{"compound": "hexagonal perovskite Ba3TmRu2O9", "method": "r2SCAN and HSE06", "static εr": 23.2}
{"compound": "RbHB2P2O9", "space_group": "P21/c", "system": "at 300 K", "method": "r²SCAN", "50% quantile of the κL-weighted phonon frequency distribution [cm⁻¹]": 144, "90% quantile of the κL-weighted phonon frequency distribution [cm⁻¹]": 505}
{"compound": "rhombohedral lanthanum cobalt manganese oxide", "method": "r2SCAN+U", "root-mean-square displacement of oxygen along the c axis at 298 K [Å]": 0.102, "rms thermal displacement of O atoms normal to the c axis at 298 K [Å]": 0.089}
{"compound": "layered antiperovskite Li7O2Br3", "method": "r²SCAN", "formation energy from the elements [eV per atom]": -1.84}